Simulation summary

Compound  Symmetry  experiment  Functional  Result
In2O3  No. 152  In2O3 (bcc, Ia-3): density = 7.18 g/cm³  DFT-PBEsol  calculated density 7.529 g/cm3; average nearest-neighbor distance ⟨dNN⟩ 2.138 angstrom; lattice constant a 5.364 angstrom; lattice constant c 7.372 angstrom; mean distance between the indium site and the 3 closest atoms 2.179 angstrom
RuCoPt2Si8  No. 10  -  DFT (LDA)  calculated density 7.409 g/cm3; average nearest-neighbor distance ⟨dNN⟩ 2.339 angstrom; lattice constant a 6.837 angstrom; unit cell dimension b 3.892 angstrom; lattice constant c 6.935 angstrom; lattice angle β of the conventional cell 109.8 deg
Sb2Os2O7  No. 227  -  DFT-r2SCAN  calculated density 9.289 g/cm3; average nearest-neighbor distance ⟨dNN⟩ 2.055 angstrom; lattice constant a 10.17 angstrom; mean distance between the antimony site and the 2 closest atoms 2.202 angstrom
P2O2Te  No. 139  -  DFT-PBEsol  calculated density 5.336 g/cm3; average nearest-neighbor distance ⟨dNN⟩ 2.229 angstrom; lattice constant a 3.481 angstrom; lattice constant c 11.38 angstrom; mean distance between the tellurium site and the 22 closest atoms 3.310 angstrom